When MoRu5 (Cm) is calculated with r2SCAN meta-GGA, the Mo 4d projected DOS at the Fermi level (states/eV per Mo atom) is 0.73 and the Ru 4d projected DOS at the Fermi level (states/eV per Ru atom) is 0.75.